Computed values

At the r2SCAN+D3(BJ) level, trigonal ordered Hf0.5Zr0.5Se1.5Te0.5 (P-3m1, trigonal) shows a unit-cell parameter a of 3.810 Å and a c lattice constant of 25.48 Å.
At the HSE06 level, the (11-20) surface of BaZrPd2Sb2 (P-3m1) (9.1 Å film) (remark: doubtful: it includes the strain energy of another functional's geometry) shows a γ_surf of 0.84 J m⁻².
According to PBEsol, MgCdZn2Se4 (Cm) has a transverse acoustic velocity vT in polycrystalline form of 2.040 km/s and an elastic-constant Debye temperature TD of 234.3 K.
According to r²SCAN, cubic Ti6In2O(111) surface (Fm-3m, cubic) (9.5-Å-thick slab) has a mean nearest-neighbour distance of 2.284 Å, a slab thickness between the outermost nuclei of 7.899 Å and a minimum nearest-neighbour distance of 2.074 Å.
At the PBEsol level, monoclinic Ca3Hg2AsP3 (Cm, monoclinic) shows an E_form of -0.73 eV per atom.
According to HSE06, V_Cd[0] in hexagonal KCdCO3F (P-6c2, hexagonal) (cell size N_atoms = 42) (remark: doubtful) has a total spin moment per cell of 2 μB.
At the r²SCAN level, Ga_Si in X1-LSO (site fraction 1/4) shows a ΔE_sub of 5.62 eV.
At the HSE06 level, Ni substituting for Rh in IrRhZnAl (F-43m) (1 in 8) shows an electronic DOS in a window of about ±0.4 eV centered on the Fermi energy of 0.214 states/eV per atom.
According to PBEsol, rhombohedral CsRhSe2 (R3m, rhombohedral) has a C33 of 85.10 GPa, a C44 of 27.42 GPa, a νH of 0.280, a longitudinal wave speed cL in a polycrystal of 3.853 km/s, a transverse acoustic velocity vT in polycrystalline form of 2.128 km/s and an elastic-constant Debye temperature TD of 242.1 K.
At the r²SCAN level, the (110) surface of Ti2CrAg (P4/mmm) (8.5 Å film) shows an E_vac − EF of 4.22 eV.
According to r2SCAN-L, tetragonal VFe8 (I4/mmm, tetragonal) (remark: doubtful) has a calculated VBM–CBM gap of 0.00 eV.
At the HSE06 level, a neutral Ca-on-Ga antisite (4-fold site) in CaGa2Al (Pnma) (32-atom cell) shows an electronic DOS in a window of about ±0.4 eV centered on the Fermi energy of 0.209 states/eV per atom.
According to r²SCAN, A15 Cr3Rh (Pm-3n) has an electronic DOS in a window of about ±0.4 eV centered on the Fermi energy of 1.373 states/eV per atom.
At the HSE12s level, trigonal Sc2Hf3N4(10-11) surface (P-3m1, trigonal) (5.4-Å-thick slab) (remark: doubtful: it includes the strain energy of another functional's geometry) shows a γ_surf of 2.36 J m⁻².
According to r²SCAN, monoclinic K2TiBr4I2 (C2/m, monoclinic) has a calculated widest band gap in the vicinity of the Fermi level of 1.543 eV and a calculated E_LUMO − E_HOMO of 1.543 eV.
At the PBEsol+DMFT level, Mn3Cu4Ge2 (P-62m) shows a long-time d-shell moment in the paramagnet (maximum over sites) of 2.955 μB and a max. d-shell μ_inst of 3.235 μB.
At the HSE06 level, tetragonal ordered Cd0.4Zn0.6S0.8Se0.2(100) surface (I-4m2, tetragonal) (5.9-Å-thick slab) shows a calculated smallest direct gap of 2.777 eV.
According to PBEsol, monoclinic Tl2InN3O6 (C2, monoclinic) has an electron band mass of 0.92 m₀.
According to BLYP, In_Al in hexagonal LaPd2Al3 (P6/mmm, hexagonal) (16.7% In-doped) has an electronic DOS in a window of about ±0.4 eV centered on the Fermi energy of 0.472 states/eV per atom.
According to HSE06, a (001) thin film of ordered ScTa0.5Nb0.5Ge (about 15 Å thick, with hafnium in place of the outermost scandium) has an E_vac − EF of 2.89 eV.
At the HSEsol level, monoclinic Cs4IrO4 (C2/m, monoclinic) shows a net magnetization of 0.33 Bohr magnetons per atom.
According to r²SCAN, triclinic SrPS4 (P-1, triclinic) has a V/N of 25.7 A^3/atom.
According to optB88-vdW, Pb substituting for Tl in PdTl2F6 (P-3m1) (1 in 6) has a total spin moment per cell of 0.999 μB and a max. atomic spin moment ms of 0.196 μB.
At the PET-MAD-S 1.6 (machine-learned potential) level, Ba4SbI5 (C2/m) (remark: doubtful) shows a lowest ω_opt(Γ) (< 0 if imaginary) of 16.60 1/cm.